FeCrO3 in R32, #155 was studied in r²SCAN+U, where its total magnetic moment per atom equals 0.00 μ_B/atom. manganochromite (manganese chromite) was studied in r²SCAN+U, where its total magnetic moment per atom equals 0.14 μ_B/atom. Measurements on it find a saturation moment per atom of 0.171 μB (spinel). Within HSE06, zinc tantalate in Pbcn, #60 is found to have a total magnetic moment per atom of 0.00 μ_B/atom. Within r²SCAN, ZrCuPS in Pnma, #62 is found to have a total magnetic moment per atom of 0.00 μ_B/atom. Sr2La3Nb3O14 in C2, #5 was studied in HSE06, where its total magnetic moment per atom equals 0.00 μ_B/atom. Na4(CN)2(CN2) in I-42d, #122 was studied in r²SCAN, where its total magnetic moment per atom equals 0.00 μ_B/atom. BaMgPt2O6 in P-31m, #162 was studied in r²SCAN, where its total magnetic moment per atom equals 0.00 μ_B/atom. Zr3SeS5 in Pnma was studied in r²SCAN+rVV10, where its total magnetic moment per atom equals 0.00 μ_B/atom. Within r²SCAN, La2Si2As2P3H in P21, #4 is found to have a total magnetic moment per atom of 0.00 μ_B/atom. Within r²SCAN+rVV10, Cs2RuOs(CN)6 in Fm-3m, #225 is found to have a total magnetic moment per atom of 0.00 μ_B/atom. Within r²SCAN, Mg4NiSb in Cmce, #64 is found to have a total magnetic moment per atom of 0.00 μ_B/atom. Nb11Tc6H in I-4m2, #119 was studied in r²SCAN, where its total magnetic moment per atom equals 0.00 μ_B/atom.